Calculated properties

The Vac_O–La_Zr center in hafnium zirconium oxide HfZrO4 (Pc) (polar orthorhombic, layer-by-layer Hf/Zr ordering on (001), defect charge -3, O site (nearest neighbors: 2 Zr at 2.04–2.16 Å, 1 Hf at 2.13 Å)) was studied in r²SCAN (remark: such values missed their lab check), where its initial-state O 1s binding-energy shift from the perfect crystal (one atom 3.1 Å from the defect's centre) equals -0.72 eV, its initial-state O 1s binding-energy shift from the perfect crystal (one atom 3.3 Å from the defect's centre) equals -0.50 eV, its initial-state O 1s binding-energy shift from the perfect crystal (one atom 3.4 Å from the defect's centre) equals -0.60 eV, its initial-state O 1s binding-energy shift from the perfect crystal (one atom 3.5 Å from the defect's centre) equals -0.28 eV and its initial-state O 1s binding-energy shift from the perfect crystal (one atom 3.6 Å from the defect's centre) equals -0.33 eV.
Within r²SCAN, the Vac_La–Hf_La center in hexagonal La2O3 (defect charge 0, O site with CN = 4, host d(O–La) = 2.37–2.45 Å) (remark: such values missed their lab check) is found to have an initial-state O 1s binding-energy shift from the perfect crystal (one atom 1.5 Å from the defect's centre) of 2.71 eV, an initial-state O 1s binding-energy shift from the perfect crystal (one atom 2.1 Å from the defect's centre) of 0.11 eV, an initial-state O 1s binding-energy shift from the perfect crystal (one atom 2.5 Å from the defect's centre) of 0.27 eV, an initial-state O 1s binding-energy shift from the perfect crystal (one atom 3.0 Å from the defect's centre) of 2.81 eV, an initial-state O 1s binding-energy shift from the perfect crystal (one atom 3.4 Å from the defect's centre, the lower in value of 2 sorts there) of -0.23 eV and an initial-state O 1s binding-energy shift from the perfect crystal (one atom 3.4 Å from the defect's centre, the higher in value of 2 sorts there) of 0.28 eV.
Within r²SCAN, Mg on Hf's site next to Sc on Hf's site in monoclinic HfO2 (P21/c) (charge -1) (remark: such values missed their lab check) is found to have an initial-state O 1s binding-energy shift from the perfect crystal (one atom 3.0 Å from the defect's centre, the higher in value of 2 sorts there) of -0.22 eV, an initial-state O 1s binding-energy shift from the perfect crystal (one atom 3.1 Å from the defect's centre, the lower in value of 2 sorts there) of -0.35 eV, an initial-state O 1s binding-energy shift from the perfect crystal (one atom 3.1 Å from the defect's centre, the higher in value of 2 sorts there) of 2.19 eV, an initial-state O 1s binding-energy shift from the perfect crystal (one atom 3.2 Å from the defect's centre) of -0.63 eV, an initial-state O 1s binding-energy shift from the perfect crystal (one atom 3.8 Å from the defect's centre) of -0.25 eV and an initial-state O 1s binding-energy shift from the perfect crystal (one atom 3.9 Å from the defect's centre) of -0.46 eV.
Within r²SCAN, the Sr_Zr–N_O center in m-ZrO2 (defect charge +3, O site with CN = 3, host d(O–Zr) = 2.05–2.16 Å) (remark: such values missed their lab check) is found to have an initial-state O 1s binding-energy shift from the perfect crystal (one atom 3.2 Å from the defect's centre) of 0.09 eV, an initial-state O 1s binding-energy shift from the perfect crystal (one atom 3.3 Å from the defect's centre) of 1.23 eV, an initial-state O 1s binding-energy shift from the perfect crystal (one atom 3.6 Å from the defect's centre) of 0.71 eV, an initial-state O 1s binding-energy shift from the perfect crystal (one atom 4.2 Å from the defect's centre, the lower in value of 2 sorts there) of 0.37 eV, an initial-state O 1s binding-energy shift from the perfect crystal (one atom 4.2 Å from the defect's centre, the higher in value of 2 sorts there) of 0.54 eV and an initial-state O 1s binding-energy shift from the perfect crystal (one atom 4.7 Å from the defect's centre) of 0.92 eV.